compound & symmetry & case & theory & depth of the S K edge's first peak under the conduction band by the Bethe-Salpeter equation [eV] & linear dichroism of the S K edge [Mb] \\
\hline
La$_5$O$_2$NS$_4$ & P2$_1$/m, monoclinic & element: S & BSE on r2SCAN & -2.0 & 0.07 \\